Simulation summary

With DFT (PBEsol), we obtain for Pca2₁ ZrO2 with 6.25% Ce on the cation sites ((001) film at +3% biaxial strain, one quasi-random Zr30Ce2O64 cell, single domain, axis 1 the long one and 3 along the polarization as counted from fluorite) (remark: not checked against measurements) a C11 of 154 GPa, a C22 of 319 GPa, a C33 of 309 GPa, a C23 of 99 GPa, a C13 of 49 GPa and a C12 of 31 GPa.
With HSE06 hybrid DFT, we obtain for HfO2:(Y,F) in the polar Pca2₁ phase, 12.5% cation-site Y and 6.25% anion-site F (stress-free, one quasi-random Hf28Y4O60F4 cell, single domain, axis 1 the long one and 3 along the polarization as counted from fluorite) (remark: not checked against measurements) a C11 of 368 GPa, a C22 of 391 GPa, a C33 of 390 GPa, a C23 of 131 GPa, a C13 of 110 GPa and a C12 of 141 GPa.
With r2SCAN meta-GGA, we obtain for polar orthorhombic (Pca21) HfO2 with Y on 6.25% of the cation sites and compensating vacancies on 1.56% of the O sites ((001) film at -3% biaxial strain, one quasi-random Hf30Y2O63 cell, single domain, axis 1 the long one and 3 along the polarization as counted from fluorite) (remark: not checked against measurements) a C11 of 466 GPa, a C22 of 406 GPa, a C33 of 442 GPa, a C23 of 160 GPa, a C13 of 150 GPa and a C12 of 215 GPa.
Calculations on wurtzite AlN co-doped with In (12.5% of cation sites) and Y (12.5% of cation sites) (stress-free, one quasi-random Al36In6Y6N48 cell, single domain) with HSE06 hybrid DFT (remark: not checked against measurements) yield a C11 of 314 GPa, a C12 of 133 GPa, a C13 of 116 GPa, a C33 of 291 GPa and a C44 of 92 GPa.
Calculations on wurtzite AlN co-doped with Mg (25% of cation sites) and V (12.5% of cation sites) (stress-free, one quasi-random Al30Mg12V6N48 cell, single domain) with HSE06 hybrid DFT (remark: not checked against measurements) yield a C11 of 317 GPa, a C12 of 127 GPa, a C13 of 111 GPa, a C33 of 251 GPa and a C44 of 95 GPa.
With DFT-LDA, we obtain for wurtzite Al0.75Sc0.25N with Zn on 8.33% of the cation sites and Si on 8.33% of the cation sites (stress-free, one quasi-random Al28Sc12Si4Zn4N48 cell, single domain) (remark: not checked against measurements) a C11 of 319 GPa, a C12 of 154 GPa, a C13 of 134 GPa, a C33 of 240 GPa and a C44 of 96 GPa.
With HSE06 hybrid DFT, we obtain for wz-GaN with a cation-site La concentration of 16.7% (stress-free, one quasi-random Ga40La8N48 cell, single domain) (remark: not checked against measurements) a C11 of 267 GPa, a C12 of 123 GPa, a C13 of 102 GPa, a C33 of 288 GPa and a C44 of 70 GPa.
Calculations on Pca21-phase Hf0.5Zr0.5O2 doped with 12.5% La and 6.25% Si (cation-site basis) and containing 3.12% compensating O vacancies (O-site basis) (stress-free, one quasi-random Hf13Zr13La4Si2O62 cell, single domain, axis 1 the long one and 3 along the polarization as counted from fluorite) with HSE06 hybrid DFT (remark: not checked against measurements; the polar phase is strongly distorted) yield a C11 of 270 GPa, a C22 of 300 GPa, a C33 of 304 GPa, a C23 of 103 GPa, a C13 of 95 GPa and a C12 of 106 GPa.
Calculations on wurtzite ZnO co-doped with Na (8.33% of cation sites) and Ga (8.33% of cation sites) (stress-free, one quasi-random Zn40Na4Ga4O48 cell, single domain) with DFT (PBEsol) (remark: not checked against measurements; the gap is narrow, which makes responses unsure) yield a C11 of 185 GPa, a C12 of 111 GPa, a C13 of 97 GPa, a C33 of 181 GPa and a C44 of 35 GPa.
Calculations on Pca21-phase Hf0.5Zr0.5O2 doped with 3.12% Y and 3.12% Sc (cation-site basis) and containing 1.56% compensating O vacancies (O-site basis) (stress-free, one quasi-random Hf15Zr15YScO63 cell, single domain, axis 1 the long one and 3 along the polarization as counted from fluorite) with HSE06 hybrid DFT (remark: not checked against measurements) yield a C11 of 353 GPa, a C22 of 399 GPa, a C33 of 399 GPa, a C23 of 131 GPa, a C13 of 105 GPa and a C12 of 138 GPa.
Calculations on wz-GaN with a cation-site In concentration of 16.7% ((0001) film at -2% biaxial strain, one quasi-random Ga40In8N48 cell, single domain) with DFT (PBEsol) (remark: not checked against measurements) yield a C11 of 342 GPa, a C12 of 151 GPa, a C13 of 103 GPa, a C33 of 384 GPa and a C44 of 78 GPa.
Calculations on polar orthorhombic (Pca21) Hf0.5Zr0.5O2 with La on 12.5% of the cation sites and compensating vacancies on 3.12% of the O sites ((001) film at 0% biaxial strain, one quasi-random Hf14Zr14La4O62 cell, single domain, axis 1 the long one and 3 along the polarization as counted from fluorite) with DFT-LDA (remark: not checked against measurements; the polar phase is strongly distorted) yield a C11 of 316 GPa, a C22 of 363 GPa, a C33 of 385 GPa, a C23 of 141 GPa, a C13 of 130 GPa and a C12 of 142 GPa.
With DFT-LDA, we obtain for Pca2₁ HfO2 with In on 6.25% and Nb on 6.25% of the cation sites (stress-free, one quasi-random Hf28In2Nb2O64 cell, single domain, axis 1 the long one and 3 along the polarization as counted from fluorite) (remark: not checked against measurements) a C11 of 409 GPa, a C22 of 408 GPa, a C33 of 392 GPa, a C23 of 140 GPa, a C13 of 128 GPa and a C12 of 166 GPa.
With r2SCAN meta-GGA, we obtain for polar orthorhombic (Pca21) HfO2 with Pb on 9.38% of the cation sites and compensating vacancies on 4.69% of the O sites (stress-free, one quasi-random Hf29Pb3O61 cell, single domain, axis 1 the long one and 3 along the polarization as counted from fluorite) (remark: not checked against measurements) a C11 of 284 GPa, a C22 of 307 GPa, a C33 of 325 GPa, a C23 of 97 GPa, a C13 of 74 GPa and a C12 of 95 GPa.
With DFT-LDA, we obtain for polar orthorhombic (Pca21) ZrO2 with Bi on 6.25% of the cation sites and compensating vacancies on 1.56% of the O sites (stress-free, one quasi-random Zr30Bi2O63 cell, single domain, axis 1 the long one and 3 along the polarization as counted from fluorite) (remark: not checked against measurements) a C11 of 368 GPa, a C22 of 360 GPa, a C33 of 351 GPa, a C23 of 126 GPa, a C13 of 121 GPa and a C12 of 152 GPa.
With r2SCAN meta-GGA, we obtain for Pca2₁ Hf0.5Zr0.5O2 with 6.25% Ti on the cation sites ((001) film at 0% biaxial strain, one quasi-random Hf15Zr15Ti2O64 cell, single domain, axis 1 the long one and 3 along the polarization as counted from fluorite) (remark: not checked against measurements) a C11 of 294 GPa, a C22 of 381 GPa, a C33 of 377 GPa, a C23 of 113 GPa, a C13 of 70 GPa and a C12 of 102 GPa.